{"compound": "the reaction Rh(PF3)2* → Rh(PF3)* + PF3* on Al/Rh-terminated RhAl(110)", "method": "harmonic transition-state theory on RPBE//rev-vdW-DF2", "remark": "an earlier saddle may be higher", "base-10 logarithm of the forward reaction rate constant in s⁻¹ at 200 °C": 3.8, "base-10 logarithm of the forward reaction rate constant in s⁻¹ at 300 °C": 5.3, "base-10 logarithm of the forward reaction rate constant in s⁻¹ at 400 °C": 6.3, "log10 of the reverse reaction rate per site in s⁻¹ at unit coverages and 300 °C": 5.1}
{"compound": "ligand-exchange pathway from HfF4 + Si2H6 to HfHF3 + SiH3SiH2F in the gas phase", "method": "transition-state theory with Eckart tunneling on ωB97M-V//ωB97X-D3(BJ)", "remark": "not checked against measurements", "log10 of the per-collision reaction probability at 100 °C in the high-pressure limit": -17.1, "log10 of the per-collision reaction probability at 200 °C in the high-pressure limit": -14.5, "log10 of the per-collision reaction probability at 300 °C in the high-pressure limit": -12.8, "log10 of the per-collision reaction probability at 400 °C in the high-pressure limit": -11.6}
{"compound": "wurtzite AlN with Sc on 41.7% of the cation sites, with the dopants filling whole columns along c", "system": "stress-free, Al28Sc20N48 cell", "method": "HSE06", "remark": "the same calculation in r2SCAN+rVV10 missed its lab check", "k_t² [%]": 28.1}
{"compound": "N_O defect in amorphous InGaZnO4 with a low mass density of 5.24 g cm⁻³", "system": "mean over sites, Fermi level at the conduction band minimum, against ½N2 and ½O2", "method": "HSE06 (relaxed in HSE06)", "remark": "a learned potential made the glass; not checked against measurements, and a related check on crystals missed", "formation energy of the defect in the +1 charge state [eV]": 5.94, "formation energy of the defect in the 0 charge state [eV]": 4.59, "formation energy of the defect in the -1 charge state [eV]": 3.73}
{"compound": "bare a-Al2O3 slab", "system": "reaction Al* + H(Me2amd)(g) → Al(Me2amd)* + H* (on O) (Me2amd = N,N'-dimethylacetamidinate) at a top Al atom (originally bonded to 3 O), 1.11 nm² surface cell", "method": "rev-vdW-DF2//r²SCAN+rVV10", "remark": "not checked against measurements; one patch of a glass that a learned potential made", "reaction energy for uptake of the ligand [eV]": -2.77}
{"compound": "Mo adatom on a free-standing 1H-WSe2 monolayer containing a single top-layer Se vacancy", "method": "RPBE on r²SCAN+rVV10 geometries", "remark": "the same calculation in r2SCAN+rVV10 missed its lab check; the top is a crossing of two electronic states", "saddle-point energy for permeation relative to the free atom [eV]": 0.39, "E_TS for penetration vs. adatom on the pristine sheet [eV]": 0.64}
{"compound": "α-cristobalite SiO2(101) with 4.9 Si-H per nm²", "system": "etch step (*O)3SiH + HCl(g) → (*O)3SiCl + H2(g) (HCl replacing H), 1.63 nm² surface cell", "method": "r²SCAN+rVV10", "remark": "this method missed its lab check on barriers", "activation energy from the adsorbed state [eV]": 1.70, "saddle-point energy relative to the separated-reactant asymptote [eV]": 1.43, "ΔE‡_rev (adsorbed products → TS) [eV]": 2.45, "effective barrier (largest energy rise from an earlier to a later state along the pathway, including desorption) [eV]": 1.70}
{"compound": "cleavage of surface-bound HF into adsorbed F and H atoms on the Al-terminated (110) facet of γ-TiAl", "method": "RPBE//rev-vdW-DF2", "activation energy (E_a) relative to the adsorbed reactant state [eV]": 0.35, "transition-state energy referenced to the vapour-phase reactant [eV]": 0.21}
{"compound": "S replacing Co at the Σ3 (112)[1-10] symmetrical tilt grain boundary in C1 CoSi2", "system": "replacing cobalt 3.2 Å from the grain-boundary plane, one solute atom for every 1.04 nm²", "method": "r²SCAN", "remark": "not checked against measurements", "E_seg relative to a substitutional site in bulk CoSi2 (negative if bound) [eV]": 0.72}
{"compound": "the reaction MoO(OH)I2* → MoOI2* + OH* on Mo(321)", "method": "harmonic transition-state theory on r²SCAN+rVV10//rev-vdW-DF2", "remark": "the same calculation in rev-vdW-DF2 missed its lab check on barriers; a bond is so stretched that an adsorbate may be little more than its pieces; the barrier may be far too high, as the path may not begin at the reactant's lowest pose", "base-10 logarithm of the forward reaction rate constant in s⁻¹ at 200 °C": 7.9, "base-10 logarithm of the forward reaction rate constant in s⁻¹ at 300 °C": 8.8, "base-10 logarithm of the forward reaction rate constant in s⁻¹ at 400 °C": 9.4, "log10 of the reverse reaction rate per site in s⁻¹ at unit coverages and 300 °C": 2.2}
{"compound": "the gas-phase dissociation In(NCO)⁺ → In⁺ + NCO", "method": "ωB97M-V//ωB97X-D3(BJ)", "remark": "not checked against measurements", "energy of dissociation at 0 K [eV]": 0.59}
{"compound": "first intermediate in the aqueous cleavage of the Si-O bond of Si(OH)3-OSi(OH)3 (a cluster model of SiO2) by acid hydrolysis with H3O⁺", "system": "4 further explicit waters, etchant at 1 mol/L, associative path; at this point: adduct", "method": "ωB97M-V/SMD//B3LYP-D4", "Si–O(leaving group) Wiberg bond index": 0.69, "q_IAO(central Si) [e]": 1.90, "IAO partial charge of the leaving oxygen atom [e]": -1.02}
{"compound": "gaseous GaH2Cl", "system": "name: chlorodihydridogallium", "method": "B2GP-PLYP-D3(BJ)//ωB97X-D3(BJ)", "remark": "not checked against measurements", "adiabatic ionization energy (AIE) [eV]": 10.64, "electron affinity at the fixed neutral geometry [eV]": 0.14, "electron affinity E(optimized neutral) − E(optimized anion) [eV]": 0.66, "anion vertical electron detachment energy (VEDE) [eV]": 1.64}
{"compound": "gas-phase reaction BH2N(C(CH3)(NCH3))(CH3) → BH2N(C(CH3)(N))(CH3) + CH3", "method": "a collision-limit estimate on r²SCAN-D4//PBE0-D3(BJ) with Lindemann falloff", "remark": "not checked against measurements", "common logarithm of an upper bound to k in s⁻¹ at 300 °C, N2 bath gas at 100 Pa": -8.7}
{"compound": "amorphous 4:1:1 indium-gallium-zinc oxide", "system": "Zn atom (neighbours O at 1.94, 1.97, 1.99, 2.18 and 2.34 Å; nearest metal In at 3.12 Å), melt-quench model no. 4, without defects", "method": "LAK ΔSCF on r²SCAN geometries", "remark": "not checked against measurements; a learned potential made the glass", "Zn 2p chemical shift in binding energy, referenced to the average of all Zn sites in the defect-free film [eV]": -0.17}
{"compound": "(CH3)2NNH2 adsorbed on W(110)", "method": "optB88-vdW//rev-vdW-DF2", "remark": "the same calculation in rev-vdW-DF2 missed its lab check", "adsorption energy E_ads (negative = bound) [eV]": -1.88, "ΔE_form with CH4, NH3 and H2 gases as the energy reference [eV]": 1.50}